Calculated properties

DFT-PBEsol predicts that UIr2 [Fd-3m] (remark: without LO-TO splitting) has a highest-frequency Γ mode without LO–TO splitting of 254 cm⁻¹.

DFT-r2SCAN predicts that AsCsI6Li2 [R-3] has a K_0 of 10 GPa.

DFT-r2SCAN predicts that CoGaNiTa [F-43m] (remark: doubtful: a missing or small moment may come from starting with too little spin, or none) has a calculated density of 11.90 g cm⁻³, a mean distance to the closest neighbouring atom of 2.556 angstrom, a lattice constant a of 5.903 angstrom and a ⟨d⟩ from the Ga site to its 8 NNs of 2.556 angstrom.

LAK gives MnAl12 [Im-3] (at 20 GPa) a D(E) averaged from about 0.4 eV below to about 0.4 eV above E_F of 0.203 states/eV per atom.

PBE0 gives kesterite-type Cu2Se4SnZn a calculated E_gap of 1.40 eV. Experiment gives it a band gap of 1.05 eV (single crystal, electrolyte electroreflectance).

DFT-HSE06 predicts that Cs3HO4S [P-43m] (+2% uniaxial deformation along [111]) has a calculated minimum direct band gap of 4.062 eV, a hole effective mass (harmonic mean over directions) of 0.575 m_0, an elastic strain energy of 0.598 meV atom⁻¹ and a uniaxial normal stress (compression negative) of 0.494 GPa.

r2SCAN0 predicts that F3GeI [Cmc21] (under 3 GPa) has a calculated minimum direct band gap of 5.016 eV.

DFT-PBEsol predicts that Fe5InS8 [C2/m] has a ⟨d⟩ from the Fe site to its 6 NNs of 2.253 angstrom.